Simulation summary

1. amorphous HfO2 with 6.7 OH per nm², reaction [CH3S]* + HfCl4 → Cl* + [CH3S]HfCl3 at a full inhibitor layer of methanethiol (bound by MeSH + OH* → CH3S* + H2O; 3.3 per nm²), less one molecule per cell,, 1.19 nm² cell, gas at 10 Pa: transition-state theory on r²SCAN+rVV10 (remark: not checked against measurements; from a constrained structure, not a true saddle; in the adsorbed product the ligand only bridges to the surface; one patch of a glass that a learned potential made; the true top may be higher; with estimated vibrations) log10 of the net turnover frequency in s⁻¹ at 150 °C, neglecting competing reactions -0.4, log10 of the net turnover frequency in s⁻¹ at 250 °C, neglecting competing reactions 3.1, log10 of the net turnover frequency in s⁻¹ at 350 °C, neglecting competing reactions 4.0